Simulation summary

crystal	space group	method	volume [Å³ per atom]
Mo3N2	No. 160	vdW-DF-C09	11.1
AgCuTi2	No. 99	SCAN	15.3